Calculated properties

With DFT-r2SCAN, we obtain for Sc4In4Te3Se5 (space group No. 8) (remark: doubtful: the cell and its end members may not have kept one structure) a mixing energy relative to ScInTe2 and ScInSe2 in the R3m structure of 0.045 meV/atom.